Calculated properties

C8H6EuNO8 (space group P-1) by r2SCAN+rVV10 → Eu 4f electron count per atom (filled states) 6.2, occupied Eu 4f band centre relative to the VBM -0.91 eV, C 2p electron count per atom (filled states) 2.5, occupied C 2p band centre relative to the VBM -5.29 eV, O 2p electron count per atom (filled states) 4.7, occupied O 2p band centre relative to the VBM -3.15 eV
Tl4AlF7 (space group C2/m, No. 12) by r2SCAN+rVV10 → theoretical minimum direct band gap with spin-orbit coupling 3.67 eV
KCdPdCl6 (space group C2, No. 5) by r2SCAN+rVV10 → mean Bader effective charge QB of K 0.87 e, mean Bader effective charge QB of Cd 1.22 e, mean Bader effective charge QB of Pd 0.98 e, mean Bader effective charge QB of Cl -0.51 e
BaTmAuTe3 (space group Cmcm, No. 63) by r2SCAN+rVV10 → energy offset between the first and second valence bands 0.11 eV
FrAuGa (space group Cmce) by r2SCAN → Vzz(Fr) -9.93 ×10²¹ V/m², asymmetry parameter of the electric field gradient at Fr 0.17, Vzz(Ga) 12.0 ×10²¹ V/m², asymmetry parameter of the electric field gradient at Ga 0.89, magnitude of CQ(Ga) 49.7 MHz, position of the highest-frequency peak in the gallium NQR spectrum 27.9 MHz
MnNp2Cl8 (space group C2/m) by r2SCAN+U+rVV10 → Vzz(Mn) 2.17 ×10²¹ V/m², asymmetry parameter of the electric field gradient at Mn 0.22, magnitude of CQ(Mn) 17.4 MHz, position of the highest-frequency peak in the manganese NQR spectrum 5.16 MHz
RhSbAs (space group P21/c) by r2SCAN → linear pressure coefficient of Eg 9.5 meV/GPa, theoretical bandgap volume deformation potential αV -1.23 eV, theoretical change in the smallest direct energy gap per unit volumetric strain -2.60 eV, bulk modulus under hydrostatic loading 130 GPa
Sc3NiPd2 (space group P4/mmm, No. 123) by r2SCAN → B0 119 GPa
MgNi4Sn6 (space group I-42m, No. 121) by r2SCAN → Ni 3d electron count per atom (filled states) 9.0, nickel 3d band centre (filled states only, Fermi level at zero) -2.48 eV, Sn 5s electron count per atom (filled states) 1.5, tin 5s band centre (filled states only, Fermi level at zero) -7.92 eV, Sn 5p electron count per atom (filled states) 2.8, tin 5p band centre (filled states only, Fermi level at zero) -3.93 eV
urea (CH4ON2) (space group P-421m) by r2SCAN+rVV10 → n-type DOS effective mass 0.76 m_e, NC (300 K) 1.7e+19 cm^-3, E_CB2 − E_CB1 0.85 eV, hole mass 5.0 m_e, hole DOS effective mass 4.9 m_e, valence band effective density of states Nv at 300 K 2.8e+20 cm^-3
MgNiPdGa (space group F-43m, No. 216) by r2SCAN → real part of the dielectric function at 633 nm -3.3, imaginary part of the dielectric function at 633 nm 8.8
CaMg2AsP (space group P3m1, No. 156) by r2SCAN shifted to the HSE06 gap → refractive index perpendicular to the c axis at 589 nm 3.03, refractive index along the c axis at 589 nm 3.13
Ni3Ir (space group Pmmn, No. 59) by r2SCAN → cell volume per atom 11.6 Å³ per atom
Sc2AgGa3 (space group Pmm2, No. 25) by r2SCAN → total magnetic moment per atom 0.04 μB per atom
Fr2TlInCl6 (space group Fm-3m, No. 225) by r2SCAN+SOC → VB spin splitting 0.00 meV, valence-band spin-splitting coefficient α 0.00 eV Å, spin splitting of the conduction band 0.00 meV, conduction band spin splitting parameter αc 0.00 eV Å
ordered Hf0.5Ti0.5O2 (space group P1, No. 1) by r2SCAN → C11 333 GPa, C12 167 GPa, C13 176 GPa, C22 245 GPa, C23 89.1 GPa, C33 336 GPa